First-principles data

| formula | symmetry | case | theory | volume of the crystal at 600 K from ab initio molecular dynamics [Å^3/atom] |
|---|---|---|---|---|
| Au2InAl2Sn | No. 115 | temperature: 600, phases: crystal | DFT-r2SCAN | 21.69 |